- film of Zr(10-11) [P63/mmc] on InAs(110) [F-43m], fit 2: r²SCAN+rVV10 minimum distance across the interface d_min 2.61 Å, interface dipole Δ -0.516 eV
- film of TbMg(110) [Pm-3m] on ZnS(110) [F-43m]: r²SCAN+rVV10 minimum distance across the interface d_min 2.77 Å, interface dipole Δ -0.484 eV